Crystal & Space group & Functional & Result \\
\hline
YRuF6 & C2/m & r2SCAN meta-GGA & nearest neighbours (Ru–F) 1.97 Å; nearest neighbours (Y–F) 2.15 Å \\
Tl2NiMn2O6 & R-3 & r2SCAN+U+rVV10 & nearest neighbours (Mn–O) 1.91 Å; nearest neighbours (Ni–O) 2.04 Å; nearest neighbours (Tl–O) 2.54 Å \\
CoGeTe & Pbca & r2SCAN meta-GGA & nearest neighbours (Co–Ge) 2.35 Å; nearest neighbours (Co–Te) 2.57 Å \\
ZrMn3Rh4 & Im-3m & r2SCAN meta-GGA & nearest neighbours (Mn–Rh) 2.69 Å; nearest neighbours (Zr–Rh) 2.69 Å \\
TiV3 & Fm-3m & r2SCAN meta-GGA & nearest neighbours (Ti–V) 2.68 Å; nearest neighbours (V–V) 2.68 Å \\
LiY2Os & Fm-3m & r2SCAN meta-GGA & nearest neighbours (Li–Y) 3.00 Å; nearest neighbours (Y–Os) 3.00 Å \\
LaY6Se8 & Fm-3m & r2SCAN+rVV10 & nearest neighbours (Y–Se) 2.87 Å; nearest neighbours (La–Se) 3.01 Å \\
La2CrC2 & C2/m & r2SCAN meta-GGA & nearest neighbours (Cr–C) 1.83 Å; nearest neighbours (La–C) 2.54 Å \\
orthorhombic copper(II) tantalate & - & r2SCAN meta-GGA & nearest neighbours (Ta–O) 1.92 Å; nearest neighbours (Cu–O) 1.96 Å \\
TiVMoCo & F-43m & r2SCAN meta-GGA & nearest neighbours (Ti–Mo) 2.60 Å; nearest neighbours (V–Co) 2.60 Å; nearest neighbours (V–Mo) 2.60 Å \\
HgH4Se & P-1 & r2SCAN+rVV10 & nearest neighbours (H–H) 0.74 Å; nearest neighbours (Hg–Se) 2.70 Å \\
CuIrTeO6 & C2/c & r2SCAN+U & nearest neighbours (Te–O) 1.94 Å; nearest neighbours (Ir–O) 1.96 Å; nearest neighbours (Cu–O) 2.02 Å \\
SrAu10Bi & Pmmm & r2SCAN meta-GGA & nearest neighbours (Au–Au) 2.78 Å; nearest neighbours (Au–Bi) 3.17 Å; nearest neighbours (Sr–Au) 3.30 Å \\
MnCo3Si4 & R3 & r2SCAN meta-GGA & nearest neighbours (Mn–Si) 2.25 Å; nearest neighbours (Co–Si) 2.28 Å \\
RbLaCuO3 & C2/m & r2SCAN+U & nearest neighbours (Cu–O) 1.93 Å; nearest neighbours (La–O) 2.44 Å; nearest neighbours (Rb–O) 2.86 Å \\
Ba5Co5O13Cl & C2/m & r2SCAN+U & nearest neighbours (Co–O) 1.75 Å; nearest neighbours (Ba–O) 2.63 Å; nearest neighbours (Ba–Cl) 2.96 Å \\